First-principles data

When Mg2SnGeN4 (No. 31) (uniaxial strain ∥ [100]: -1.5%) is calculated with HSE06, the calculated Eg (direct) is 2.810 eV, the energy relative to the unstrained structure is 2.343 meV per atom and the uniaxial tensile stress (negative in compression) is -3.971 GPa.

We ran PBE0 on Ba4CaTe5 (I4/mmm) and found that its calculated Eg (direct) is 2.931 eV.

We ran HSE06 on Mg6ZnS2Se5 (No. 160) and found that its calculated Eg (direct) is 3.077 eV and its reciprocal of the direction-averaged inverse hole effective mass is 0.547 mₑ.

When AsSCl (P63mc) is calculated with HSE06+D3(BJ), the calculated Eg (direct) is 2.116 eV.

We ran r2SCAN+SOC on AlB3P4 (R3m) (remark: doubtful: the gap is so narrow that the bands may be crossed or inverted) and found that its calculated Eg (direct) is 1.644 eV.

We ran r2SCAN+SOC on BeZn2CdTe4 (No. 111) and found that its calculated Eg (direct) is 1.633 eV.

We ran HSE06 on Ca2SnO4 (I4/mmm) and found that its calculated Eg (direct) is 5.051 eV. As measured, Ca2SnO4 (Pbam) has a band gap of 5.05 eV.

We ran PBEsol on Ga6P3SbAs2 (No. 8) and found that its calculated Eg (direct) is 0.216 eV.

We ran HSE06 on CaTaNO2 (No. 99) (remark: doubtful: two programs disagree under PBEsol) and found that its calculated Eg (direct) is 3.544 eV. Experiment gives CaTaNO2 (Pnma) an optical gap of 2.4 eV (powder, diffuse reflectance onset).

When GaScIn2N4 (I4/mmm) (at 8 GPa) is calculated with r2SCAN+D3(BJ)-ATM+SOC, the calculated Eg (direct) is 2.248 eV.

When strontium pyroantimonate weberite (biaxially strained by -2.4% in the (001) plane, cell otherwise fixed) is calculated with HSE06, the calculated Eg (direct) is 4.143 eV.

When Ca2AgO6I (No. 146) (uniaxial strain ∥ [1-100]: +4.5%) is calculated with r2SCAN-L, the calculated Eg (direct) is 1.543 eV.